Simulation summary

At the r²SCAN+rVV10 level, the removal of one surface atom as W(g) on N adsorbed on clean W(110), coverage 3.5 nm⁻² (periodic surface cell, 0.85 nm² in area) (remark: not checked against measurements; an upper bound) shows a ΔE_rem (minimum over sites found, any ligands supplied by the surface) of 9.52 eV.
At the PBEsol on HSE06 geometries level, Mg on Al's site next to interstitial Cu in alpha-Al2O3 (R-3c) (charge +1, spin 1/2, about C1 symmetry, nucleus: Al with 6 O at 1.82 to 1.98 Å and 1 Cu at 2.26 Å, 2.26 Å from the atom with the most spin) shows an aluminum-27 nuclear quadrupole coupling eQV_zz/h of -2.28 MHz and a local spin population from Voronoi analysis of -0.003 electrons.
At the rev-vdW-DF2 level, the band of the O-H stretch of hydrogen-bonded OH bonded to Si (one mode per cell) at the reacting site after the step O-H* + Hf(OEt)4 → O-Hf(OEt)3* + EtOH on α-cristobalite SiO2(101) with 4.9 single silanols per nm² (1.6 nm² cell) (remark: not checked against measurements; the product may have lower forms) shows an infrared band strength per cell for out-of-plane polarisation of 130 km/mol.
At the r2SCAN level, an In atom (bonded to 6 O; 2.69 Å from the defect) at interstitial H (charge +1; as a hydroxyl; nearest metals Ga at 2.4 Å, In at 2.7 Å, Ga at 3.0 Å, Zn at 3.1 Å and Ga at 3.4 Å) in amorphous mixed oxide of indium, gallium and zinc in the atomic proportions 1:4:1 (remark: not checked against measurements; a learned potential made the glass; without the cell's charged background, about 0.2 eV higher per unit of positive charge; with the core hole its sign may differ) shows an In 1s binding energy shift without final-state effects, relative to the In average in the defect-free film of -0.09 eV and an initial-state ΔBE(In 1s) vs. the same atom without the defect of 0.44 eV.
At the DD-r²SCAN level, Ga on Ge's site next to N on Ge's site in diamond-cubic Ge (Fd-3m) (in its lowest form at each charge) shows a relaxation volume for q = -1, EF at the VBM of -21.8 Å3, a charge-state -1 relaxation volume, Fermi level pinned to the conduction band edge of -29.6 Å3, a ∂E^f/∂ε_biax, (001) plane, tensile ε > 0, q = -1, EF = VBM of 131 meV/%, a rate of change of the formation energy with uniaxial-stress tensile strain along [110], q = -1, Fermi energy at the valence band edge, lowest value over orientations of 55 meV/% and a maximum strain derivative of the defect formation energy over orientations, uniaxial tension along [110], charge state -1, Fermi level at the VBM of 73 meV/%.
According to LAK on r²SCAN geometries, a Ga atom (bonded to 4 O; 3.96 Å from the defect) at an O vacancy (charge 0; the missing O was bonded to 2 In and 1 Zn; nearest metals In at 1.7 Å, In at 1.9 Å, Zn at 2.0 Å, Zn at 2.9 Å and Ga at 3.6 Å) in amorphous mixed oxide of indium, gallium and zinc in the atomic proportions 2:1:2 (remark: such values missed their lab check; a learned potential made the glass) has a ⁷¹Ga quadrupole coupling constant (C_Q) of -16.4 MHz.
According to r²SCAN ΔSCF on r²SCAN+rVV10 geometries, a Xe atom (no bond to the surface) of reacted XeF2 (split into Xe (with no bond to the surface) and 2 × F (on Hf)) on hydroxylated monoclinic HfO2(-111), with 2.3 terminal OH, 2.3 bridging OH and 2.3 H2O per nm² (coverage 0.76 per nm²) (remark: its lab check passed, but had no case like this; other products may be lower) has a Xe 3d5/2 core ionization energy (relative to the vacuum level of the surface with no adsorbate, calibrated using one experimental peak) of 675.59 eV.
At the PBEsol (partly with r²SCAN force constants) + T-matrix and Boltzmann transport level, interstitial As in 4H-SiC (P63mc) (4H polytype, neutral, 1 unpaired electron, averaged over directions) (remark: the same calculation in r2SCAN missed its lab check; leaves out scattering by the defect's spin or reorientation; rough, as it's largely extrapolated to long waves; from a small supercell, whose images affect the defect strongly; rough, as a distortion around the defect is nearly unstable) shows a κL at room temperature with 1 × 10²¹ defects/cm³ of 44.7 W/(m·K).